First-principles data

Compound, Space group, Method, Formation energy [eV per atom]
Fe2Se3 (ferric selenide), #12, DFT (PBE), -0.27
Ce3 Ni2 Si8, #65, DFT (PBE), -0.62
Br2 I2 Th1, #109, r2SCAN+rVV10, -1.64
Ag4 Cr3 K2 O12, #1, r2SCAN+U, -1.41
Pm3Ac2S4, P-3m1, r2SCAN+rVV10, -2.06
Na2FeS2, Ibam, DFT (r2SCAN), -1.06
F6 Pd1 Tl1, #84, DFT (r2SCAN), -1.67
Cu1 Si1 Y1, #194, DFT (PBEsol), -0.73